Simulation summary

| formula | symmetry | functional | remark | result |
|---|---|---|---|---|
| Cs2NiSF6 | I4/mmm | r2SCAN+U | - | theoretical E_gap 2.79 eV |
| RaRu2O6 | P-31m | DFT (r2SCAN) | - | magnitude of m_s(Ru) with SOC 1.37 μ_B |
| Tl3Fe2Br8 | P1 | r2SCAN+U+rVV10 | - | E_hull 62 meV/atom; crystal density 5.26 g/cc; formation energy E_f calculated with spin–orbit coupling (SOC) -0.758 eV/atom |
| Ti2PdSn | I4/mmm | DFT (r2SCAN) | - | n(Ti 3d) per atom summed over filled states 2.9; E_F-referenced center of mass of the occupied Ti 3d partial DOS -1.59 eV; n(Pd 4d) per atom summed over filled states 9.2; E_F-referenced center of mass of the occupied Pd 4d partial DOS -3.48 eV; n(Sn 5s) per atom summed over filled states 1.4; E_F-referenced center of mass of the occupied Sn 5s partial DOS -8.17 eV |
| MgZn4Co6O16 | Cm | r2SCAN+U | - | E_hull 141 meV/atom; crystal density 5.63 g/cc |
| Sr2In3Bi2 | C2/m | r2SCAN+rVV10 | - | width of the hyperbolic frequency range 0.00 eV; mean imaginary dielectric constant ε₂ due to interband transitions at wavelengths of 800 to 2500 nm 33 |
| Fe2CoAlC | P4/mmm | DFT (r2SCAN) | - | reflectance at a wavelength of 450 nm 39 %; reflectance at a wavelength of 550 nm 39 %; reflectance at a wavelength of 633 nm 44 %; reflectance at a wavelength of 650 nm 44 % |
| Al2GeTe4 | I-4 | r2SCAN+rVV10 | elastically unstable | crystal density 4.55 g/cc |